DFT results

Within DFT (PBEsol), Ag₂AlGaSe₂Te₂ (C2) is found to have an energy relative to the composition-weighted average of AgAlSeTe and AgGaSeTe in their I212121 forms of 0.909 meV/atom.